Calculated properties

ZnReF₆ (space group No. 148) by DFT (r2SCAN) => shear modulus 24.4 GPa, modulus of elasticity 57.1 GPa, negative ratio of transverse to axial strain 0.17, density 5.85 g/cm3, bulk modulus (K) 24.7 GPa, elastic anisotropy index Aᵁ 3.6
C₁₆H₁₁N₃ (space group No. 2) by r²SCAN with spin–orbit coupling => valence-band spin splitting 0.00 meV, linear-in-k valence-band spin-splitting parameter 0.00 eV Å, conduction-electron spin splitting 0.00 meV, conduction-band spin-splitting coefficient α 0.00 eV Å
Sr₂MnAs₂ (space group No. 36) by r²SCAN+rVV10 => effective electron mass in the a direction 0.30 m_0, conduction-band effective mass along c 0.95 m_0, electron effective mass along [010] 1.0 m_0
TiGeO₄ (space group No. 65) by DFT (r2SCAN) => Pugh's ductility index (B/G) 1.80, longitudinal acoustic velocity 9.01 km s⁻¹, transverse speed of sound 5.09 km s⁻¹, average speed of sound 5.66 km s⁻¹, Debye temperature (Θ_D) 785 K, minimum lattice thermal conductivity 2.3 W/(m·K)
diarsenic pentaselenide (space group No. 43) by hybrid DFT (HSE06) => calculated energy band gap 2.4 eV
LaAg₃Sn₂ (space group No. 12) by DFT (r2SCAN) => Im ε_inter at ħω = 0.5 eV 44, Im ε_inter at ħω = 0.75 eV 32, Im ε_inter at ħω = 1 eV 25, Im ε_inter at ħω = 1.25 eV 24, Im ε_inter at ħω = 1.5 eV 24, Im ε_inter at ħω = 2 eV 23
BaLa₂(Te₃O₈)(TeO₃)₂ (space group No. 15) by r²SCAN with spin–orbit coupling => valence-band spin splitting 0.00 meV, linear-in-k valence-band spin-splitting parameter 0.00 eV Å, conduction-electron spin splitting 0.00 meV, conduction-band spin-splitting coefficient α 0.00 eV Å
PrRu4Sb12 (space group Im-3) by DFT (r2SCAN) => Im ε_inter at ħω = 0.5 eV 11, Im ε_inter at ħω = 0.75 eV 3.5, Im ε_inter at ħω = 1 eV 7.2, Im ε_inter at ħω = 1.25 eV 24, Im ε_inter at ħω = 1.5 eV 17, Im ε_inter at ħω = 2 eV 19
HfNiGe₂ (space group No. 129) by DFT (r2SCAN) => stiffness coefficient c11 223 GPa, stiffness coefficient c12 80.9 GPa, stiffness coefficient c13 106 GPa, stiffness coefficient c33 195 GPa, stiffness coefficient c44 96.1 GPa, stiffness coefficient c66 82.6 GPa
Tl₃Y₂PuS₆ (space group No. 12) by r²SCAN+rVV10 => mean energy of the filled plutonium 5f states measured from the valence band edge -0.57 eV, 3p orbital population per S atom (occupied states) 4.7, mean energy of the filled sulfur 3p states measured from the valence band edge -2.86 eV
VRhPd₂ (space group No. 59) by DFT (r2SCAN) => distance between the nearest vanadium and rhodium atoms 2.59 Å, d_NN(Pd–Pd) 2.67 Å
Ag₃CmS₃ (space group No. 148) by DFT (r2SCAN) => energy above the convex hull 22 meV atom⁻¹, crystal binding energy relative to isolated atoms 3.91 eV atom⁻¹, density 7.17 g/cm3, net magnetisation 0.00 μB per formula unit, E_form (SOC) -0.859 eV atom⁻¹